| Crystal | System | Method | Remark | ΔE_vac relative to the adsorbate-free surface [eV] |
|---|---|---|---|---|
| fluorinated wurtzite-phase ZnO(10-10) carrying 11.9 F/nm² | reacted BCl3 (split into BCl2 (on O) and Cl (on Zn)), adsorbate coverage of 0.75 per nm² | r2SCAN on r2SCAN+rVV10 geometries | the surface is metastable, as it has a lower form; other products may be lower | -0.19 |
| (001)-oriented anatase TiO2 after surface hydroxylation (4.7 × 10¹⁴ terminal OH groups/cm²) | reacted butanal (turned into C4H9O2 (with OH from the slab, on Ti)), adsorbate coverage of 0.78 per nm² | r2SCAN on r2SCAN+rVV10 geometries | the real surface's full reconstruction is left out; other products may be lower | -0.25 |
| bare m-ZrO2(-111) surface | intact adsorbed Cl2, adsorbate coverage of 0.75 per nm² | r2SCAN on r2SCAN+rVV10 geometries | at best metastable, as a reacted form is lower | 0.02 |
| Si(100)-(2×1) with one NH2 and one H coadsorbed on each dimer in a non-alternating arrangement along the row | intact adsorbed BF3, adsorbate coverage of 0.85 per nm² | r2SCAN on r2SCAN+rVV10 geometries | - | 0.25 |
| amorphous SiO2 terminated with 2.1 OSiMe3 and 2.1 OH per nm² | reacted acetylacetone (enol) (turned into C6H11O2 (with CH3 from the slab, on Si)), adsorbate coverage of 0.69 per nm² | r2SCAN on r2SCAN+rVV10 geometries | one small patch, and a learned potential made the glass; the surface is metastable, as it has a lower form; other products may be lower | 0.16 |
| bare β-Si3N4(10-10) | reacted GaMe3 (split into CH3Ga (on N) and 2 × CH3 (on Si)), coverage 0.76 per nm² | r2SCAN on r2SCAN+rVV10 geometries | other products may be lower | -1.07 |
| AlN(10-10) with one NH2 adsorbed at each top-layer Al site and one H at each top-layer N site | intact adsorbed ZrCl4, adsorbate coverage of 1.08 per nm² | r2SCAN on r2SCAN+rVV10 geometries | - | 2.16 |
| zinc-blende ZnS(110), with one H2S for each top Zn, a third of them split into SH and H | adsorbed product of the step S-H* + InMe3 → S-InMe2* + CH4, coverage 0.82 per nm² | r2SCAN on r2SCAN+rVV10 geometries | the surface is metastable, as it has a lower form; the product may have lower forms | -0.16 |
| hydroxylated rutile SnO2(110) with 4.7 terminal and 4.7 bridging OH per nm² | adsorbed product of the step O-H* + O-GaMe2* → (O)2GaMe* + CH4 (earlier: GaMe3 binds at O-H and loses Me as CH4), adsorbate coverage of 0.78 per nm² | r2SCAN on r2SCAN+rVV10 geometries | the product may have lower forms | -0.24 |
| bare GaN (10-10) substrate | intact adsorbed CO, adsorbate coverage of 1.01 per nm² | r2SCAN on r2SCAN+rVV10 geometries | - | 0.64 |
| hydroxylated α-Al2O3(0001), with 15.3 bridging OH per nm² | adsorbed product of the step O-AlMe(OiPr)* + O3 → O-Al(OiPr)(OOOMe)* (earlier: AlMe2(OiPr) monomer binds at O-H and loses Me as CH4), coverage 0.73 per nm² | r2SCAN on r2SCAN+rVV10 geometries | the product may have lower forms | 0.46 |
| a-Ta2O5 with OH coverage of 4.7 nm⁻² | intact adsorbed EtSH, adsorbate coverage of 0.79 per nm² | r2SCAN on r2SCAN+rVV10 geometries | one small patch, and a learned potential made the glass; the surface is metastable, as it has a lower form | -0.29 |